Q: What does r²SCAN+D3(BJ) give for ordered Hf0.5Zr0.5Ta0.5Nb0.5Se4 (Pm, no. 6) ((2,2) superlattice)?
A: The average distance d_avg from Ta to the 6 nearest atoms is 2.606 Å and the average distance d_avg from Nb to the 6 nearest atoms is 2.616 Å.

Task: estimate the DFT-PBEsol result for Y2TaNbO8 (P2) (1 + 1 superlattice).
Answer: average distance d_avg from Ta to the 6 nearest atoms 2.019 Å and average distance d_avg from Nb to the 6 nearest atoms 2.022 Å